Formula  Space group  Theory  Result
YTe  P4/nmm, No. 129  r²SCAN  average DOS within approximately ±0.2 eV of the Fermi level 0.486 states/eV per atom; mean carrier speed at the Fermi energy 5.641 10⁵ m/s; isotropically averaged Drude plasma energy 3.927 eV; ħω_p,ab 4.479 eV; Drude plasma frequency for light polarized along c 2.477 eV; orientation-averaged ρλ product 19.65 10⁻¹⁶ Ω m²
RuIr3  Pmmm, No. 47  HSE06  average DOS within approximately ±0.2 eV of the Fermi level 0.650 states/eV per atom
Pd2Tl3  P-3m1, No. 164  optB88-vdW  average DOS within approximately ±0.2 eV of the Fermi level 0.309 states/eV per atom
Hf5Co  P4/mmm  r²SCAN  average DOS within approximately ±0.2 eV of the Fermi level 1.022 states/eV per atom